DFT results

DFT-HSE06 predicts that the (100) surface of SrRhPdP2 (space group I-4m2) (4.1 Å film) (remark: doubtful: it includes the strain energy of another functional's geometry) has a surface energy σ of 0.77 J m⁻².